DFT results

WNb2O6 (C2), same cell size and shape as WTi2O6 by r²SCAN -> N(E) within ~0.2 eV of EF 0.609 states/eV per atom
SrLa2PbO6 (R-3) by GGA-PBEsol -> εs 18.0
IrAgZnGa (F-43m) by r²SCAN -> computed E_gap 0.00 eV
Ti2S3 (R-3), +3% uniaxial strain along [11-20] by BEEF-vdW -> N(E) within ~0.2 eV of EF 0.687 states/eV per atom